* MnFe6 [C2/m]: r2SCAN electronic density of states near the Fermi level (within about 0.2 eV) 0.725 states/eV per atom, spin polarisation near the Fermi level -58.32 %, largest local magnetic moment (spin contribution) 3.063 μB
* MnB2 [P6/mmm], neutral Mn vacancy, 24-atom cell, B-rich: PBEsol energy of formation 0.50 eV
* Li4PH [C2/c]: PBEsol calculated widest gap in the density of states around E_F 1.075 eV, calculated energy of the lowest unoccupied state relative to the highest occupied state 1.075 eV
* CoSi2 [I4/mmm], neutral Si vacancy, under -1.2% of biaxial strain in the (001) plane, 24-atom cell, Si-rich: SCAN (remark: doubtful: it includes the strain energy of another functional's geometry) energy of formation 2.75 eV
* LuScSi2O7 [C2], N substituting for O (site 3 of 4), 1 in 21: PBE substitutional energy 5.09 eV
* WGe2 [I4/mmm], (100) surface, 6.7 Å film: optB86b-vdW WF 4.94 eV
* AlScMgO4 [R3m], Zn-on-Al substitution (Zn(Al)), 1 out of 4: PBE a 3.296 angstrom, cell length c 25.03 angstrom, average nearest-neighbor distance at the 5-coordinate dopant site 2.002 angstrom, per-atom volume change ΔV/V_0 1.595 %
* Ta2Ag3NaSb2O12 [R3]: SevenNet-0 (machine-learned potential) speed of sound (shear waves, polycrystal) 3.067 km/s, Debye temperature from elastic constants 442.1 K
* Si2N2O [Cmc21], (110) surface, 18.9 Å film: PET-OMat-S+D3(BJ) (machine-learned potential) E_surf 2.13 J m⁻²
* K5Te3 [I4/m], neutral Li interstitial, 32-atom cell, K-rich: PBE (remark: doubtful) energy of formation -1.05 eV
* ordered Sn0.25Ge0.25Si0.5O2 [C2]: MACE-MPA-0 (machine-learned potential) bulk modulus B 18 GPa
* ordered Mg1.5Zn0.5SnO4 [R-3m]: HSE06@PBE calculated widest gap in the density of states around E_F 3.136 eV, calculated energy of the lowest unoccupied state relative to the highest occupied state 3.136 eV
* ordered CdS0.5Se0.5 [P4/nmm]: PET-OMat-S (machine-learned potential) formation energy -0.49 eV per atom
* Pt2GeSi [Pmma], (100) surface, 9.9 Å film: LDA (VWN) electronic density of states near the Fermi level (within about 0.2 eV) 0.192 states/eV per atom
* ordered AlSb0.75As0.25 [P-43m], Si-on-Sb substitution (Si(Sb)), 1 out of 12: PET-OMAD-S (machine-learned potential) substitutional energy 0.90 eV
* bcc Ra(110), 14.3 Å thick: PBEsol WF 2.40 eV
* FeCoNi [C2/m]: r2SCAN electronic density of states near the Fermi level (within about 0.2 eV) 0.726 states/eV per atom, spin polarisation near the Fermi level -63.84 %, largest local magnetic moment (spin contribution) 2.655 μB
* AgLi, slab cut parallel to the (110) plane, approximately 13 Å thick, with Zr on the outermost Li sites: PBEsol WF 3.47 eV
* LuLaO3(11-20) [P3m1], 5.6 Å thick: PBE+D3 E_surf 1.39 J m⁻²
* HgPbSe2 [R3m], 2D form, layer count 2: LDA (remark: doubtful) ionization potential 5.40 eV
* TiMoCo2Si2 [Pmn21], (100) surface, 7.2 Å film: PBE electronic density of states near the Fermi level (within about 0.2 eV) 0.979 states/eV per atom
* HfSTe [P3m1]: LDA (remark: doubtful: it includes the strain energy of another functional's geometry) formation energy -1.25 eV per atom
* GeBi2SeTe3 [R3m], 2D form, 1-layer: LAK (remark: doubtful) ionization potential 4.60 eV
* GaBNP(11-20) [R3m], 8.0 Å thick: PBE E_surf 1.20 J m⁻²
* BiSb3Se3Te3 [Pm], 2D form, 1-layer: HSE06@PBE calculated bandgap 1.14 eV
* NbC, slab cut parallel to the (001) plane, approximately 11 Å thick, with Ti on the outermost Nb sites: PBE WF 3.92 eV
* Te-I, Bi substitutional (Bi(Te)), 1 out of 27: PBE+D3(BJ) a 4.307 angstrom, cell length c 5.933 angstrom, average nearest-neighbor distance at the 2-coordinate dopant site 3.015 angstrom, per-atom volume change ΔV/V_0 0.189 %
* gamma-ZrH(101), 5.4 Å thick: PBEsol calculated bandgap 0.00 eV
* CuPt-ordered InGaP2 [R3m], (11-20) surface, 4.0 Å film: PBE+D3(BJ) E_vac − E_CBM 3.51 eV
* AlInO3 [R3c], Ge-on-In substitution (Ge(In)), 1 out of 8: SevenNet-0 (machine-learned potential) substitutional energy 0.55 eV
* ordered In0.6Ga0.4P0.4As0.6 [Imm2]: LAK (remark: doubtful: it includes the strain energy of another functional's geometry) formation energy -0.44 eV per atom
* MoSSe [P3m1], Sb-on-Mo substitution (Sb(Mo)) (site 1 of 4), 1 out of 12: LDA (remark: doubtful: it includes the strain energy of another functional's geometry) substitutional energy 4.96 eV